Compound; Space group; Case; Theory; Remark; Result
monoclinic Ni5Pd2Fe; C2/m; -; HSE06; -; maximum local spin moment 3.388 μ_B
orthorhombic ZnAg2Mg5; Pbam; Ni atom occupying a Zn lattice site, 1 in 4; OFR2; -; electronic DOS in a window of about ±0.4 eV centered on the Fermi energy 0.321 states/eV per atom
tetragonal V2HfCaO8; I-4m2; (100) surface plane, 10.5 Å film; PBEsol; -; IP 7.4 eV
RuCo2Cu; R3m; -; PBEsol; -; "electronic DOS in a window of about ±0.4 eV centered on the Fermi energy 1.187 states/eV per atom; electron spin polarization in an energy window around EF -25.26 %; maximum local spin moment 1.661 μ_B"
Cd2Sn4Se5S; Cmmm; -; r²SCAN+rVV10; -; cell volume per atom 25 Å³ per atom
orthorhombic NaAuO2 (sodium aurate); Cmcm; -; HISS; -; calculated smallest valence-to-conduction band gap at the same k-point 4.476 eV
orthorhombic Al3Ni5; Cmmm; -; HSE06; -; electronic DOS in a window of about ±0.4 eV centered on the Fermi energy 0.297 states/eV per atom
monoclinic Ga7P2As2Sb3; Cm; neutral Ga-on-Sb antisite (site 2 of 3), 28-atom cell, from the pure elements; r²SCAN+rVV10; doubtful: it includes the strain energy of another functional's geometry; energy of formation 1.2 eV
trigonal Al2NbZr3C2; P3m1; -; r2SCAN; -; electronic DOS in a window of about ±0.4 eV centered on the Fermi energy 0.358 states/eV per atom
tetragonal FeTa4P; P4/mcc; -; PBEsol; -; electronic DOS in a window of about ±0.4 eV centered on the Fermi energy 0.845 states/eV per atom
orthorhombic SnVS3Se; Ima2; -; TM; -; "electronic DOS in a window of about ±0.4 eV centered on the Fermi energy 0.475 states/eV per atom; electron spin polarization in an energy window around EF 65.80 %; maximum local spin moment 1.142 μ_B"
cubic CoUSrBaO6; F-43m; -; PBEsol; doubtful; net spin moment 0.3 Bohr magnetons per atom
Zr2MoSi2; P4/mbm; Ga substituting for Si, 1 in 12; PET-OMat-S (machine-learned potential); -; substitution energy E_sub 0.8 eV
orthorhombic Ga5In3Sb8; Pmm2; neutral vacant Sb site (site 1 of 6), 32-atom cell, from the pure elements; SCAN; doubtful: it includes the strain energy of another functional's geometry; energy of formation 2.9 eV
hexagonal AlNiPdHf; P-6m2; neutral Ni-on-Pd antisite, 32-atom cell; HSE06; -; electronic DOS in a window of about ±0.4 eV centered on the Fermi energy 0.422 states/eV per atom
α-boron; R-3m; Mn substitutional (6-fold site), 1 in 48; r2SCAN; -; "unit-cell parameter a 4.841 Å; lattice parameter c 12.71 Å; average of the 6 shortest interatomic distances from the doping site 2.081 Å; atomic volume change ΔΩ/Ω0 0.381 %"